DFT results

SiC₃ (P4̄m2) was studied in GFN1-xTB (tight binding) (remark: doubtful: the cell and its end members may not have kept one structure), where its enthalpy of mixing ΔH_mix with respect to pure Fd3̄m silicon and Fd3̄m carbon equals 585.2 meV/atom.